Crystal	System	Method	Remark	Result
V_N + F near the Si3N4/Si(001) interface	a-Si3N4 side of interface 1, d = 2.1 Å	HISS	one site in one model; includes a wider rearrangement of the stack; the defect moves or rebonds away from this site; not checked against measurements	binding energy (positive if bound) relative to a free F atom (charge 0 before and after) 8.04 eV; binding energy (positive if bound) relative to a free F atom (Fermi level at the CBM of Si) 8.04 eV
C dangling bond with three Si neighbors and an added F atom near the 4H-SiC(11-20)/SiO2 interface	4H-SiC side, 0.9 Å from interface no. 2	r²SCAN	one site in one model; the site was built around H, so may be tight; a lower structure may be missing; not checked against measurements	binding energy (positive if bound) relative to a free F atom (charge 0 before and after) 3.12 eV; binding energy (positive if bound) relative to a free F atom (Fermi level at the VBM of 4H-SiC) 3.12 eV
O vacancy with added F near the amorphous HfO2/amorphous InGaZn4O7 interface	a-HfO2 side of interface 1, d = 0.2 Å	HISS	one site in one model; includes a wider rearrangement of the stack; the defect moves or rebonds away from this site; its depth differs with its charge; not checked against measurements	binding energy (positive if bound) relative to a free F atom (charge +1 before and after) 7.13 eV
an O vacancy with added F near the interface of Al2O3 on In-terminated InP(001)	0.1 Å into the amorphous Al2O3 from interface 1, the upper cation-terminated (001) face of InP against Al2O3	HSE06	one site in one model; includes a wider rearrangement of the stack; not checked against measurements	binding energy (positive if bound) relative to a free F atom (charge +1 before and after) 6.82 eV; binding energy (positive if bound) relative to a free F atom (charge 0 before and after) 5.35 eV; binding energy (positive if bound) relative to a free F atom (charge -1 before and after) 5.34 eV; binding energy (positive if bound) relative to a free F atom (Fermi level at mid-gap of InP) 6.38 eV; binding energy (positive if bound) relative to a free F atom (Fermi level at the CBM of InP) 5.71 eV